First-principles data

orthorhombic Hf1 O2 [Pca21, orthorhombic], F atom occupying an O lattice site next to a Si atom occupying a Hf lattice site, charge 0, spin 1/2, on the O site with 3 Hf at a mean 2.10 Å, about C1 symmetry, nucleus: F with 2 Hf at 2.07 to 2.17 Å, part of the defect, 2.63 Å from the atom with the most spin by DD-PBE0 on HSE06 geometries (remark: this charge is never the stable one; the electron may be partly the host's own) -> ¹⁹F isotropic hfc constant 241 MHz, anisotropic hf coupling A_aniso of ¹⁹F (A∥ = A_iso + 2A_aniso) 29.3 MHz, local spin population from Voronoi analysis 0.040 electrons
monoclinic ZrO2, F atom occupying an O lattice site next to a Mg atom occupying a Zr lattice site, charge 0, spin 1/2, on the O site with 3 Zr at a mean 2.09 Å, about C1 symmetry, nucleus: F with 1 Mg at 2.06 Å and 2 Zr at 2.16 to 2.26 Å, part of the defect, 2.74 Å from the atom with the most spin by PBEsol on HSE06 geometries (remark: this charge is never the stable one; in a test radical the isotropic part was over 25% off the all-electron value) -> ¹⁹F isotropic hfc constant 1.84 MHz, anisotropic hf coupling A_aniso of ¹⁹F (A∥ = A_iso + 2A_aniso) 7.04 MHz